Computed values

At the HSE06 on r2SCAN geometries level, an In atom (neighbours O at 2.04, 2.07, 2.10, 2.19 and 2.45 Å; nearest metal Zn at 2.87 Å; 6.17 Å from the defect) at an O vacancy holding one H (charge 0; as H on metal; the missing O was bonded to 2 In and 1 Zn; nearest metals In at 2.0 Å, Zn at 2.1 Å, In at 2.6 Å, Ga at 3.2 Å and Ga at 3.3 Å) in amorphous InGaZnO4 cooled from the melt at 270 K/ps (remark: not checked against measurements; a learned potential made the glass; it may ionize in a larger cell; this method's Ga and In couplings were 30 to 70% too small in two measured radicals; the isotropic part lacks core polarization; this form is never the stable one in HSE06) shows a Fermi contact term for ¹¹⁵In of 194 MHz, a principal hyperfine parameter A_ii of ¹¹⁵In (smallest in magnitude) of 191 MHz, a ¹¹⁵In A-tensor principal value (middle by absolute value) of 191 MHz and a ¹¹⁵In HFCC (largest-magnitude principal component) of 200 MHz.
At the r2SCAN meta-GGA level, an In atom (neighbours O at 2.01, 2.05, 2.07 and 2.08 Å; nearest metal Ga at 3.16 Å; 3.41 Å from the defect) at an O vacancy holding one H (charge 0; as H on metal; the missing O was bonded to 3 Ga; nearest metals Ga at 1.8 Å, Ga at 2.1 Å, Ga at 2.3 Å, Zn at 2.8 Å and Ga at 3.1 Å) in amorphous In-Ga-Zn oxide (In:Ga:Zn = 1:4:1) (remark: not checked against measurements; a learned potential made the glass; this method's Ga and In couplings were 30 to 70% too small in two measured radicals; the isotropic part lacks core polarization; this form is never the stable one in HSE06) shows a Fermi contact term for ¹¹⁵In of 136 MHz, a principal hyperfine parameter A_ii of ¹¹⁵In (smallest in magnitude) of 134 MHz, a ¹¹⁵In A-tensor principal value (middle by absolute value) of 134 MHz and a ¹¹⁵In HFCC (largest-magnitude principal component) of 140 MHz.